Computed values

C10H10FeN4O10 (P-1)
functional: LDA+U
max. atomic spin moment ms: 3.674 μ_B

PbMnWO6 (P312), on the lattice of BaMnWO6
functional: BEEF-vdW
max. atomic spin moment ms: 2.795 μ_B

K2BaMnV2O8 (P-3m1), +1% biaxial strain in the (11-20) plane
functional: HSE06
max. atomic spin moment ms: 4.551 μ_B

MnPdPtO6 (P-31c)
functional: revPBE0
max. atomic spin moment ms: 3.080 μ_B

Ca3RuFe2O9 (P4/mmm), on the lattice of Sr3RuFe2O9
functional: HSE06
max. atomic spin moment ms: 3.820 μ_B

MnC18N5H16O4 (P-1)
functional: r2SCAN+SOC
max. atomic spin moment ms: 3.641 μ_B
largest magnitude of the atomic orbital moment μL: 0.016 μ_B

CoAl2SO8 (Cmmm)
functional: MS1
max. atomic spin moment ms: 0.734 μ_B

HoY2O4I (P4/mmm), on the lattice of HoBi2O4I
functional: mBEEF
max. atomic spin moment ms: 3.834 μ_B

CoAg6Al (P4/mmm)
functional: PBEsol
remark: not the ground state
max. atomic spin moment ms: 1.630 μ_B

Rb2CuCrCl6 (P-3m1), spins parallel
functional: LDA
max. atomic spin moment ms: 2.535 μ_B

Tl2VI5Br (I4mm)
functional: LDA
max. atomic spin moment ms: 1.278 μ_B

CrAlF6 (Fm-3m)
functional: PBEsol
max. atomic spin moment ms: 2.484 μ_B

Fe3N8 (R-3m), spins parallel
functional: PBEsol+SOC
max. atomic spin moment ms: 1.145 μ_B
largest magnitude of the atomic orbital moment μL: 0.062 μ_B

Cd2CrAl3O8 (R-3m), on the lattice of Zn2CrAl3O8
functional: PBEsol
max. atomic spin moment ms: 2.769 μ_B

Fe2Mg2OTe3 (P-4m2), spins up-up-down-down
functional: sX-LDA
max. atomic spin moment ms: 3.777 μ_B

CrRh2Ge (I4/mmm)
functional: PBEsol
max. atomic spin moment ms: 2.412 μ_B